With HSE12s, we obtain for MnCo3Fe2Ni2 [P-4m2, no. 115] (on the lattice of MnCo3Pt2Ni2) a density of states N(E) averaged over approximately EF ± 0.2 eV of 0.393 states/eV per atom, a spin polarisation of the electronic states near the Fermi level of -36.59 % and a largest local spin magnetic moment μ_spin of 4.118 μ_B.
Calculations on ScPd6Bi [P4/mmm] with AM05 yield a density of states N(E) averaged over approximately EF ± 0.2 eV of 0.325 states/eV per atom.
With DFT (LDA), we obtain for NbCr8 [I4/mmm] a density of states N(E) averaged over approximately EF ± 0.2 eV of 0.678 states/eV per atom.
Calculations on AlIn3N3As [Pm, no. 6] with rev-vdW-DF2 yield a density of states N(E) averaged over approximately EF ± 0.2 eV of 0.104 states/eV per atom.
Calculations on Ir3Ni5 [Cmmm] with DFT-PBEsol yield a density of states N(E) averaged over approximately EF ± 0.2 eV of 1.421 states/eV per atom.
With HLE17, we obtain for Re2MoTe6 [C2/m, no. 12] (at 6 GPa) a density of states N(E) averaged over approximately EF ± 0.2 eV of 0.564 states/eV per atom.
With DFT-PBEsol, we obtain for Ni2Se3 [R-3] (on the lattice of V2Se3) (remark: doubtful) a density of states N(E) averaged over approximately EF ± 0.2 eV of 0.732 states/eV per atom.
With r2SCAN+rVV10, we obtain for cubic Laves phase CaIr2 a density of states N(E) averaged over approximately EF ± 0.2 eV of 0.895 states/eV per atom.
With r2SCAN+rVV10, we obtain for CoPt5Zn4 [P4/mmm, no. 123] (-0.5% biaxial strain in the (001) plane) a density of states N(E) averaged over approximately EF ± 0.2 eV of 0.323 states/eV per atom, a spin polarisation of the electronic states near the Fermi level of -27.64 % and a largest local spin magnetic moment μ_spin of 2.238 μ_B.
With hybrid DFT (HSE06), we obtain for TaAu3 [P-6m2, no. 187] a density of states N(E) averaged over approximately EF ± 0.2 eV of 0.332 states/eV per atom, a mean Fermi velocity ⟨vF⟩ of 7.193 10⁵ m/s, a VRH shear modulus G of 41.26 GPa, a Hill-averaged Young's modulus of 113.8 GPa, a C11 of 212.9 GPa and a C12 of 134.8 GPa.
Calculations on Sr2ZnBN3 [P4/mmm] with hybrid DFT (HSE06) yield a density of states N(E) averaged over approximately EF ± 0.2 eV of 0.044 states/eV per atom.
Calculations on MoNi3 [Pmmm, no. 47] with LDA (VWN) yield a density of states N(E) averaged over approximately EF ± 0.2 eV of 1.052 states/eV per atom and a mean Fermi velocity ⟨vF⟩ of 2.830 10⁵ m/s.
Calculations on V8Re [I4/mmm] with hybrid DFT (HSE06) yield a density of states N(E) averaged over approximately EF ± 0.2 eV of 0.947 states/eV per atom.
Calculations on Mn3FeB3C [Pm] (+2.4% biaxial strain in the (001) plane, other dimensions held) with hybrid DFT (HSE06) (remark: doubtful: it relaxed to a cell whose proportions differ from the given one's by over 8%) yield a density of states N(E) averaged over approximately EF ± 0.2 eV of 0.224 states/eV per atom, a spin polarisation of the electronic states near the Fermi level of -22.23 %, a largest local spin magnetic moment μ_spin of 3.545 μ_B, a strain energy of 12.95 meV/atom and an avg. in-plane stress (+ = tension) of 8.994 GPa.
With DFT-PBEsol, we obtain for Sc2PdAg [Fm-3m, no. 225] a density of states N(E) averaged over approximately EF ± 0.2 eV of 0.818 states/eV per atom, a mean Fermi velocity ⟨vF⟩ of 4.575 10⁵ m/s, a VRH shear modulus G of 32.26 GPa, a Hill-averaged Young's modulus of 88.00 GPa, a C11 of 137.2 GPa and a C12 of 93.19 GPa.
Calculations on CuSn3 [Pm-3m, no. 221] with WC (remark: doubtful) yield a density of states N(E) averaged over approximately EF ± 0.2 eV of 0.344 states/eV per atom and a mean Fermi velocity ⟨vF⟩ of 9.402 10⁵ m/s.
Calculations on AgHgF3 [Pm-3m, no. 221] with LDA (VWN) yield a density of states N(E) averaged over approximately EF ± 0.2 eV of 0.186 states/eV per atom.
Calculations on Sc3Cu2Li [P4/mmm, no. 123] (on the lattice of Sc3Cu2Zn) with DFT (LDA) yield a density of states N(E) averaged over approximately EF ± 0.2 eV of 0.826 states/eV per atom.
With WC, we obtain for Zr3NbAl2C2 [P3m1, no. 156] (+1% biaxial strain in the (0001) plane) a density of states N(E) averaged over approximately EF ± 0.2 eV of 0.379 states/eV per atom, a strain energy of 2.915 meV/atom and an avg. in-plane stress (+ = tension) of 2.681 GPa.
With DFT-PBEsol, we obtain for Au2In4Pb [I4mm, no. 107] a density of states N(E) averaged over approximately EF ± 0.2 eV of 0.444 states/eV per atom.
With hybrid DFT (HSE06), we obtain for HfTiSe2Te2 [C2/m, no. 12] (remark: doubtful: the average over energy may be far from the value at the Fermi level itself, and can even change the other way) a density of states N(E) averaged over approximately EF ± 0.2 eV of 0.123 states/eV per atom.
With LDA+SOC, we obtain for NpAl3 [Pm-3m] (+4.5% uniaxial strain along [110], other dimensions held) (remark: not the ground state) a density of states N(E) averaged over approximately EF ± 0.2 eV of 1.416 states/eV per atom, a largest local spin magnetic moment μ_spin of 2.952 μ_B and a largest single-atom μ_orb (magnitude) of 3.143 μ_B. Experimentally, unstrained NpAl3 (AuCu3 type, Pm-3m) has an ordered moment of 1.2 μB (for Np, neutron diffraction or Mössbauer).
With DFT-PBEsol, we obtain for Pt2Pd5 [C2/m, no. 12] (+2% biaxial strain in the (001) plane, other dimensions held) a density of states N(E) averaged over approximately EF ± 0.2 eV of 2.050 states/eV per atom, a strain energy of 17.02 meV/atom and an avg. in-plane stress (+ = tension) of 8.743 GPa.
Calculations on Tl2CuCl2Br2 [I4/mmm, no. 139] (+2% biaxial strain in the (110) plane, other dimensions held) with vdW-DF-cx yield a density of states N(E) averaged over approximately EF ± 0.2 eV of 0.515 states/eV per atom.